Formula & Symmetry & Case & Functional & Remark & Result \\
\hline
B1 magnesium oxide & - & Tiᵢ defect & r²SCAN & the guest may have taken a host atom's site & QTAIM charge of the Ti atom with the defect in the +4 charge state 2.22 e \\
zinc blende indium phosphide & F4̄3m & Tiᵢ defect & r2SCAN+rVV10 & - & QTAIM charge of the Ti atom with the defect in the +3 charge state 1.45 e; QTAIM charge of the Ti atom with the defect in the +2 charge state 1.30 e; QTAIM charge of the Ti atom with the defect in the +1 charge state 1.09 e \\
YAG (YAG) & Ia3̄d & Tiᵢ defect & r²SCAN & this charge state isn't settled & QTAIM charge of the Ti atom with the defect in the -2 charge state 1.27 e \\
ferroelectric LiNbO3 & R3c & Ti on Nb's site & r²SCAN & this charge state isn't settled & QTAIM charge of the Ti atom with the defect in the +3 charge state 2.27 e; QTAIM charge of the Ti atom with the defect in the +2 charge state 2.29 e; QTAIM charge of the Ti atom with the defect in the -1 charge state 2.34 e \\